Within r2SCAN+U, YCrWO6 (space group Pna21) (at 600 K) is found to have a median free path ℓ of the phonons that carry heat of 28 nm, a median speed of heat-carrying phonons of 3.3 km s⁻¹ and a median τ of heat-carrying phonons of 7.2 ps.
Within r²SCAN, β-BaZn2P2 (calculated at 300 K) is found to have a median free path ℓ of the phonons that carry heat of 14 nm, a median speed of heat-carrying phonons of 2.1 km s⁻¹ and a median τ of heat-carrying phonons of 7.3 ps.
Within r²SCAN, CsCl-type TiRu (calculated at 300 K) is found to have a median free path ℓ of the phonons that carry heat of 58 nm, a median speed of heat-carrying phonons of 3.0 km s⁻¹ and a median τ of heat-carrying phonons of 19 ps.
Within r²SCAN, Ca2BiGaO6 (space group P21/c) (calculated at 600 K) is found to have a median free path ℓ of the phonons that carry heat of 11 nm, a median speed of heat-carrying phonons of 3.2 km s⁻¹ and a median τ of heat-carrying phonons of 2.9 ps.
SrCo3(P2O7)2 (space group P21/c) (calculated at 300 K) was studied in r2SCAN+U, where its median free path ℓ of the phonons that carry heat equals 27 nm, its median speed of heat-carrying phonons equals 3.2 km s⁻¹ and its median τ of heat-carrying phonons equals 7.4 ps.
Within r²SCAN, Y2Si2O7 (space group Pnma) (calculated at 300 K) is found to have a median free path ℓ of the phonons that carry heat of 51 nm, a median speed of heat-carrying phonons of 3.6 km s⁻¹ and a median τ of heat-carrying phonons of 13 ps.
Cu2InGaO4 (space group P-3m1) (at 600 K) was studied in r²SCAN, where its median free path ℓ of the phonons that carry heat equals 29 nm, its median speed of heat-carrying phonons equals 2.8 km s⁻¹ and its median τ of heat-carrying phonons equals 8.3 ps.
Zn3BeS4 (space group I-42m) (calculated at 600 K) was studied in r²SCAN, where its median free path ℓ of the phonons that carry heat equals 100 nm, its median speed of heat-carrying phonons equals 3.2 km s⁻¹ and its median τ of heat-carrying phonons equals 29 ps.